Computed values

RPBE on r2SCAN geometries gives amorphous TiSi with one Ti atom replaced by P (mean over sites) (remark: not checked against measurements; a learned potential made the glass; some hops don't start from their lowest state; some hops differ from the host atom's; sites were chosen for an easy hop of the host's atom) a binding energy to a neighbouring Ti vacancy (positive if they attract) of -0.35 eV.